Computed values

We ran ωB97M-V//r2SCAN+rVV10 on the reaction C6H6N* + H2O → aniline + OH* at a full inhibitor layer of aniline (bound by aniline + OH* → C6H6N* + H2O; 4.2 per nm²) on a-HfO<sub>2</sub> (6.7 OH/nm²) (surface cell area 1.19 nm²) (remark: r2SCAN+rVV10 missed its lab check on layers' densities and losses; a higher saddle may lie on the way; one patch of a glass that a learned potential made) and found that its activation barrier (from the adsorbed state) is 0.73 eV and its transition-state energy (relative to the separated reactants) is -0.27 eV.
We ran transition-state theory on rev-vdW-DF2//r2SCAN+rVV10 on the reaction [C6H6N]* + Ta(NtBu)(NMe2)3 → NMe2* + [C6H6N]Ta(NtBu)(NMe2)2 (Ta(NtBu)(NMe2)3 = (tert-butylimido)tris(dimethylamido)tantalum) at a full inhibitor layer of aniline (bound by aniline → C6H6N* + ½ H2; 5.4 per nm²) on Cu(111) (clean surface) (in-plane cell area 1.48 nm², pressure of the gas 10 Pa) (remark: not checked against measurements; a surface atom is drawn up, over an unknown barrier; an inhibitor lifts off the surface, over an unknown barrier; from a constrained structure, not a true saddle; the products lie above the transition state; with estimated vibrations) and found that its Arrhenius activation energy of the reaction from the adsorbed state (250 °C) is 1.55 eV, its log10 of the rate constant of the reaction from the adsorbed state in s⁻¹ (250 °C) is -3.8, its log10 of the reverse rate constant in s⁻¹ (250 °C) is 6.7 and its log10 of the reaction probability per collision (250 °C) is -18.7.
We ran r2SCAN+rVV10 on the reaction HfCp2Me2 → C12H15Hf* + H* (by C-H scission; HfCp2Me2 = bis(cyclopentadienyl)dimethylhafnium) at a full inhibitor layer of 3-hexyne (bound by hexyne → C6H9* + ½ H2; 3.2 per nm²), less one molecule per cell, on Ru(0001) (clean surface) (surface cell area 1.57 nm²) and found that its reacting C-H distance at the transition state is 1.59 Å, its reacting H-Ru distance at the transition state is 1.69 Å and its reacting C-Ru distance at the transition state is 2.15 Å.
When the reaction C2H5S* → C2H5* + S* at a full inhibitor layer of diethyl disulfide (bound by Et2S2 → 2 C2H5S*; 2.6 per nm²) on Mo(110) (clean surface) (surface cell area 1.54 nm²) is calculated with optB88-vdW//r2SCAN+rVV10 (remark: r2SCAN+rVV10 missed its lab check on layers' densities and losses), the activation barrier is 0.50 eV.
We ran optB88-vdW//r2SCAN+rVV10 on the reaction GaMe3 → GaMe2* + Me* (GaMe3 = trimethylgallium) at a full inhibitor layer of aniline (bound by aniline → C6H6N* + ½ H2; 4.5 per nm²) on bare TiN(100) surface (surface cell area 1.78 nm²) (remark: not checked against measurements; from a constrained structure, not a true saddle) and found that its transition-state energy (relative to the separated reactants) is 1.83 eV, its activation barrier (from the adsorbed state) is 2.37 eV and its shift of the transition-state energy by the inhibitor (inhibited less uninhibited surface, each at its best site) is 1.89 eV.
When the reaction [C5H7O2]* + Ru(PhEt)(Et-chd) → [C5H7O2]Ru(PhEt)* + Et-chd (Ru(PhEt)(Et-chd) = (1-ethyl-1,4-cyclohexadiene)(ethylbenzene)ruthenium) at a full inhibitor layer of acetylacetone (enol) (bound by Hacac + NH2* → C5H7O2* + NH3; 3.4 per nm²) on amorphous Si3N4 with 4.3 NH2 and 4.3 NH per nm² (1.16 nm² cell, gas at 10 Pa) is calculated with transition-state theory on optB88-vdW//r2SCAN+rVV10 (remark: not checked against measurements; from a constrained structure, not a true saddle; its edge-sharing tetrahedra may be unusually reactive; one patch of a glass that a learned potential made; the products lie above the transition state; the slab has a lower form; with estimated vibrations), the log10 of the reaction probability per collision (250 °C) is -19.0.
We ran r2SCAN+rVV10 on bis(acetylacetonato)dioxomolybdenum adsorbed on a full inhibitor layer of aniline (bound by aniline → C6H6N* + ½ H2; 2.7 per nm²), less one molecule per cell, on W(110) (clean surface) (surface cell area 1.48 nm²) (remark: not checked against measurements) and found that its molecular adsorption energy (negative if bound) is -4.92 eV.
We ran rev-vdW-DF2//r2SCAN+rVV10 on bis(ethylcyclopentadienyl)ruthenium adsorbed on a full inhibitor layer of aniline (bound by aniline + OH* → C6H6N* + H2O; 4.3 per nm²), less one molecule per cell, on a-InGaZnO<sub>4</sub> (6.9 OH/nm²) (surface cell area 1.16 nm²) (remark: not checked against measurements; crowded by its periodic images; one patch of a glass that a learned potential made; the slab has a lower form) and found that its molecular adsorption energy (negative if bound) is -0.84 eV.
We ran rev-vdW-DF2//r2SCAN+rVV10 on tris(methylcyclopentadienyl)yttrium adsorbed on a-SiO<sub>2</sub> (4.1 OH/nm²) (surface cell area 1.45 nm²) (remark: not checked against measurements; one patch of a glass that a learned potential made; the slab has a lower form) and found that its molecular adsorption energy (negative if bound) is -1.25 eV.
We ran transition-state theory on HSE06-D3(BJ)//r2SCAN+rVV10 on H2 adsorbed on amorphous MoO3 with 4.1 OH per nm² (a model of molybdenum's native oxide), carrying the product of O-H* + MoF6 → O-MoF5* + HF (1.46 nm² cell, gas at 10 Pa) (remark: not checked against measurements; one patch of a glass that a learned potential made; the precursor's own reaction is doubtful) and found that its log10 of the equilibrium fractional coverage by the intact molecule, ignoring reactions (250 °C) is -7.3.